Calculated properties

Calculations on Ru-on-Ru(10-15) thermal ALD (Ru(EtCp)(dmpd) → HCOOH) (doses: 10 Pa for 2 s then 100 Pa for 10 s, with 5 s purges, dmpd: 2,4-dimethylpentadienyl) with a mean-field microkinetic model on r2SCAN+rVV10//rev-vdW-DF2 (worse than guessing on published processes) (remark: this model missed its lab check; every site acts as a step edge in the model; the precursor already loosens a ligand as it lands; the model has no sink for the precursor's carbon, so any that stays limits growth; no sign that the precursor is stable) yield a highest temperature of the ALD window, scanned from 50 to 400 °C of 400 °C.

With RPBE on rescaled r2SCAN geometries, we obtain for the substitutional W-W pair on Cu sites in copper (Fm-3m) (cell with 108 lattice sites, actual separation 2.48 Å, nominal site separation 2.53 Å, 4 mutual host neighbours) (remark: the same calculation in r2SCAN missed its lab check on indium's pairs in Cu and Ag; the interaction reaches far, so further shells and periodic images may matter) an Eb (positive if bound) of 1.092 eV.

Calculations on an O atom (bonded to C and Al; accepting 2 H bonds from O) of intact adsorbed AlMe2(OiPr) on β-Si3N4(0001) (6.0 OH/nm², 6.0 NH/nm²) (θ = 0.67 nm⁻²) with r2SCAN+rVV10 (remark: the surface is metastable, as it has a lower form) yield an oxygen–carbon bond length of 1.45 Å, an oxygen–aluminum bond length of 1.82 Å, a length of the shortest hydrogen bond accepted from O (H to acceptor) of 1.68 Å and a Δz above the uppermost heavy atom of the adsorbate-free surface of 1.4 Å.

With r2SCAN+rVV10, we obtain for a shorted capacitor of polar (Pca21) Hf0.5Zr0.5O2 (001) between CoAl(110) electrodes (8 cation planes thick, ordered alloy, CsCl-type CoAl strained to fit the film, abrupt single-domain model, polarization counted from cubic fluorite, polarized from bottom to top, with one O vacancy in the outermost layer at the top interface, one per 79 Å², neutral cell, planes counted from the interface that the polarization points away from) (remark: not checked against measurements; the electrode is strained by up to 6.9%; the defect may be spread over several sites) an average atoms-in-molecules (AIM) charge per cation in cation layer 7 of 2.66 e and an average atoms-in-molecules (AIM) charge per cation in cation layer 8 of 2.32 e.

With PBEsol on HSE06 geometries, we obtain for a fluorine–lanthanum defect pair (F_O–La_Hf) in HZO (Pc) (polar orthorhombic phase, Hf and Zr in alternate (001) planes, charge +1, spin 1/2, on the O site with 1 Hf and 2 Zr at a mean 2.11 Å, about C1 symmetry, nucleus: Zr with 7 O at 2.02 to 2.29 Å, 4.02 Å from the atom with the most spin) (remark: a lower, rearranged state exists; the isotropic part is numerically unsure by about 3 MHz; the isotropic part lacks core polarization) a ⁹¹Zr isotropic hyperfine coupling constant of -8.38 MHz.

Calculations on MoO2I2 + SiHCl3 → MoO2(SiCl3)I + HI (silylation, gas phase) with CCSD(T)//ωB97X-D3(BJ) (remark: not checked against measurements; its basis overbinds saddles with such heavy atoms, so the barrier is probably too low) yield an activation enthalpy ΔH‡ at 298 K for the singlet pathway from isolated reactants of 164.3 kJ/mol.

Calculations on the second transition state in the aqueous cleavage of the Sn-O bond of Sn(CH3)(OH)2-OSn(OH)2CH3 (a cluster model of a tin-oxo resist) by NH3 (3 further explicit waters, etchant at 1 mol/L, a path on which the metal first binds the new group; at this point: Sn-O breaks) with ωB97M-V/SMD//B3LYP-D4 yield a Sn-O Wiberg bond order (bond to the leaving group) of 0.08, an IAO charge on the central Sn atom of 1.81 e and a charge of the departing O atom in the intrinsic atomic orbital basis of -0.90 e.

With r2SCAN molecular dynamics, we obtain for the recoil ejection of MoCl2 from the surface of surface obtained by adding 7.2 Cl atoms per nm² to bare Mo(110) (kick along the outward normal to the group MoCl2 as a whole with ligands that it shared with its neighbours, which has 10 Mo-Mo and 4 Cl-Mo bonds to the surface and whose Mo lies 1.90 Å below the highest atom, 0.84 nm² cell at 0 K) (remark: not checked against measurements) an estimated asymptotic outward kinetic energy of MoCl2 for an initial recoil energy of 9.827 eV of 0.40 eV and an estimated asymptotic outward kinetic energy of MoCl2 for an initial recoil energy of 14.71 eV of 5.13 eV.

Calculations on the etch step (*Ge)GeF3 + Br(g) → *Ge• + GeBrF3(g) (Br• breaking the last Ge-Ge back bond; once the site has reacted with 2 F2) on Ge(110) with one F bonded to every outermost Ge atom (1.36 nm² slab cell) with r2SCAN+rVV10 (remark: other bonds change too; without the halogen atom's spin-orbit coupling) yield a reaction ZPE change, ΔZPE_rxn (separated products minus separated reactants) of -0.01 eV.

With r2SCAN ΔSCF on r2SCAN+rVV10 geometries, we obtain for a C atom (in C4H10O3P; bonded to 2 H, C and P) of reacted BuPO3H2 (split into C4H10O3P (on Hf) and H (on O)) on amorphous HfO2 surface at a coverage of 6.7 OH per nm² (θ = 0.42 nm⁻²) (remark: not checked against measurements; one small patch, and a learned potential made the glass; other products may be lower) a core-level C 1s binding-energy shift (relative to C bonded to 2 H, C and P in gaseous BuPO3H2) of -1.38 eV, an initial-state part of the C 1s shift (relative to C bonded to 2 H, C and P in gaseous BuPO3H2) of -0.39 eV and a final-state (screening) part of the C 1s shift (relative to C bonded to 2 H, C and P in gaseous BuPO3H2) of -0.99 eV.

Calculations on an iridium-for-aluminum substitution (Ir_Al) in sapphire (alumina) (charge -1, spin 1/2, about C1 symmetry, nucleus: Ir with 6 O at 2.04 to 2.27 Å, part of the defect and with the most spin) with PBEsol on HSE06 geometries yield a Voronoi atomic spin population ρ of 0.674 electrons.

Calculations on the reaction Ni(acac)* + H* → Ni* + Hacac* on Ni/Si-terminated NiSi(010) (axes b < a < c) (Hacac: acetylacetone (enol), acac: acetylacetonate) with RPBE//rev-vdW-DF2 (remark: this method puts whole depositions too far uphill) yield a ΔE_rxn (species adsorbed separately) of -0.31 eV.

With PBEsol, we obtain for interstitial O next to a vacancy of Al in Cu2Al3 (P-3m1) (vacancy on the 1a Al site) (remark: not checked against measurements; a lower pair with a displaced host atom isn't counted; only metastable, as the same atoms are lower as a pair) a formation energy relative to the most stable O site in the extreme Cu-rich limit, where a native defect has zero formation energy of 1.36 eV, a formation energy relative to the most stable O site in the extreme Al-rich limit, where a native defect has zero formation energy of 1.83 eV and a ΔEf relative to the most stable O site (midpoint chemical potentials) of 1.49 eV.

With G0W0@ωB97X-D3(BJ)//ωB97X-D3(BJ), we obtain for gaseous CF3CHFCHF2 (name: 1,1,1,2,3,3-hexafluoropropane) (remark: not checked against measurements) a binding energy of occupied level 10, counted from the highest, with levels of like energy grouped of 20.1 eV, a binding energy of occupied level 11, counted from the highest, with levels of like energy grouped of 21.0 eV, a binding energy of occupied level 12, counted from the highest, with levels of like energy grouped of 21.0 eV, a binding energy of occupied level 13, counted from the highest, with levels of like energy grouped of 22.9 eV, a binding energy of occupied level 14, counted from the highest, with levels of like energy grouped of 24.4 eV and a binding energy of occupied level 15, counted from the highest, with levels of like energy grouped of 26.9 eV.

Calculations on a Zn atom (neighbours O at 1.95, 2.04, 2.08, 2.15 and 2.32 Å; nearest metal In at 3.05 Å) in non-crystalline In–Ga–Zn oxide with [In]:[Ga]:[Zn] = 2:1:2 (quenched, defect-free, sample ID 7) with r2SCAN (remark: not checked against measurements; a learned potential made the glass) yield an initial-state contribution to the Zn 1s binding energy shift from the average over Zn atoms in the defect-free film of -0.08 eV.

With HSE06, we obtain for a bismuth-for-lanthanum substitution (Bi_La) in hexagonal lanthanum oxide (net spin moment: 0 μB for charge 0, 1 μB for charge -1, metastable defect configuration for charge 0) (remark: one charge is never the lowest (negative U)) a (0/-) CTL above the VBM of 4.01 eV and a (0/-) CTL below the CBM of 1.23 eV.